Computed values

1. NbInN₂ (P4/mmm): GGA-PBEsol (remark: doubtful: the cell and its end members may not have kept one structure) energy of mixing from InN and NbN in the Fm-3m structure 290.4 meV/atom
2. MoSi2-type Ti₂Zn: GGA-PBE density of states within about 0.2 eV of the Fermi level 1.001 states/eV per atom, mean Fermi velocity 2.702 10⁵ m/s